Calculated properties

Within r2SCAN+SOC, monoclinic La2OSe2 (P2_1/c, monoclinic) is found to have a valence spin splitting of 0.00 meV, a valence spin splitting coefficient α of 0.00 eV Å, a conduction spin splitting of 0.00 meV and a conduction spin splitting coefficient α of 0.00 eV Å.
Within r2SCAN+rVV10, Rb2TiSeS2 (P-1) is found to have a hole mass (at 17° from [11−1]) of 2.7 m_e, a hole mass (at 18° from [1−1−1]) of 6.3 m_e and a hole mass (at 11° from [101]) of 19 m_e.
Within r2SCAN+U, trigonal AcNiOsO6 (P312, trigonal) is found to have a hole mass (in the ab plane) of 4.3 m_e and a hole mass (along c) of 13 m_e.
hexagonal Zr6CoSi2 (P-62m, hexagonal) was studied in r²SCAN, where its resistivity times mean free path along worst axis equals 19.1 ×10⁻¹⁶ Ω m².
Within r2SCAN+rVV10, triclinic C34H26F2N10O4Pd (P-1, triclinic) is found to have an electrons per atom (filled shells, N 2p) of 2.9, a band centre from the valence band top (filled shells, N 2p) of -5.66 eV, an electrons per atom (filled shells, H 1s) of 0.7, a band centre from the valence band top (filled shells, H 1s) of -6.57 eV, an electrons per atom (filled shells, F 2p) of 5.2 and a band centre from the valence band top (filled shells, F 2p) of -6.57 eV.
orthorhombic RbNa2B6O10Cl (P2_12_12_1, orthorhombic) was studied in r²SCAN, where its field gradient Vzz (Rb) equals -4.29 ×10²¹ V/m², its field gradient's asymmetry (Rb) equals 0.68, its quadrupole coupling size (Rb) equals 13.9 MHz, its highest NQR line (Rb) equals 7.45 MHz, its field gradient Vzz (Cl) equals -1.16 ×10²¹ V/m² and its field gradient's asymmetry (Cl) equals 0.71.
Zr8Pd3Cu (P4/mmm) was studied in r²SCAN, where its states at the Fermi level per eV per atom of its element (Zr 4d) equals 0.66, its states at the Fermi level per eV per atom of its element (Pd 4d) equals 0.25 and its states at the Fermi level per eV per atom of its element (Cu 3d) equals 0.11.
Within r²SCAN, orthorhombic La4RhCu3 (Pmm2, orthorhombic) is found to have an elastic constant (C11) of 73.5 GPa, an elastic constant (C12) of 43.1 GPa, an elastic constant (C13) of 49.5 GPa, an elastic constant (C22) of 75.1 GPa, an elastic constant (C23) of 52.0 GPa and an elastic constant (C33) of 70.1 GPa.
rhombohedral Ca3Hf3WN8 (R-3m, rhombohedral) was studied in r2SCAN+SOC, where its valence spin splitting equals 0.00 meV, its valence spin splitting coefficient α equals 0.00 eV Å, its conduction spin splitting equals 0.00 meV and its conduction spin splitting coefficient α equals 0.00 eV Å.
Within r²SCAN, CrTi2Se4 (C2/m) is found to have a site moments (Cr) of 3.44 μB and a site moments (Ti) of 0.94 μB.
tetragonal MoPd2Zn (P4/mmm, tetragonal) was studied in r²SCAN, where its calculated band gap equals 0.00 eV.
cubic CaSe2 (Pa-3, cubic) was studied in r2SCAN+rVV10, where its nearest neighbours (Se–Se) equals 2.38 Å and its nearest neighbours (Ca–Se) equals 2.95 Å.
tetragonal CrAuSn4 (P4/mcc, tetragonal) was studied in r²SCAN, where its formation energy equals 0.04 eV per atom.
Within r²SCAN, orthorhombic Ni2Al2Si (Pmmn, orthorhombic) is found to have a mean interband ε2 from 800 to 2500 nm of 19.
Ti2CO (I41/amd) was studied in r²SCAN (remark: metallic, and in good metals electrons carry most of the heat), where its electronic thermal conductivity by Wiedemann Franz at 300 K (PBEsol) equals 40 W/(m K), its bulk over shear modulus equals 1.42, its longitudinal sound speed equals 9.48 km/s, its transverse sound speed equals 5.71 km/s, its mean sound speed equals 6.31 km/s, its Debye temperature equals 874 K and its minimum lattice thermal conductivity equals 2.5 W/(m K).
Within r²SCAN, monoclinic La2In3Al2 (C2/m, monoclinic) is found to have an elastic constant (C11) of 107 GPa, an elastic constant (C12) of 37.5 GPa, an elastic constant (C13) of 36.0 GPa, an elastic constant (C22) of 113 GPa, an elastic constant (C23) of 41.0 GPa and an elastic constant (C33) of 89.1 GPa.